Computed values

Nb2Co2GeSi in Pmc21
functional: r²SCAN
formation energy: -0.6 eV/atom

Al2Ga2ZnMgO8 in Imm2, -0.5% biaxial strain in the (001) plane
functional: GW (G0W0 from r2SCAN)
computed smallest direct gap: 6.176 eV
median energy of the optical transitions: 14.18 eV

Sr3As2 in R-3c
functional: HISS
computed smallest direct gap: 1.746 eV

In2Sr6O in Fm-3m
functional: MACE-MPA-0 (machine-learned potential)
bulk modulus: 25 GPa